Computed values

gaseous Nb(tBu)F4, name: (tert-butyl)tetrafluoroniobium
functional: ωB97X-D3(BJ)
largest ∠F–Nb–F: 178 degrees